DFT results

Hg6Cd30O35Cl (Pm), no spin
functional: DFT-r2SCAN
volume: 13 Å³/atom

Na3Au2Bi3 (Cmcm), (041) surface
functional: DFT-r2SCAN
surface energy: 0.3 J/m2

PrYMg6 (R-3m), (01-18) surface
functional: DFT-r2SCAN
remark: on (01−18), with the saddle 0.15 eV below the gas
barrier to splitting gaseous H2 in r2SCAN: 0 eV

CdMg2Se3 (Cc), (010) surface, atoms: as cut, against: GaAs
functional: band alignment (HSE06, as a correction to r²SCAN+rVV10)
barrier for electrons from GaAs by HSE06: 0.96 eV
barrier for holes from GaAs by HSE06: 0.48 eV
limiting barrier from GaAs by HSE06: 0.48 eV

Pd5Si (C2/m), (001) surface, slab: large
functional: DFT-r2SCAN
adsorption energy of H by r2SCAN: -0.48 eV
adsorption energy of S by r2SCAN: -1.581 eV
adsorption energy of H less that of S by r2SCAN: 1.10 eV

Sn3Pd5Ba (Cmcm)
functional: DFT-r2SCAN
bulk modulus: 96 GPa

InCs3O3 (P21/c)
functional: DFT-r2SCAN
volume: 25 Å³/atom

Fe2Ni9Cu (P4/mmm), (100) surface
functional: DFT-r2SCAN
surface energy: 2.5 J/m2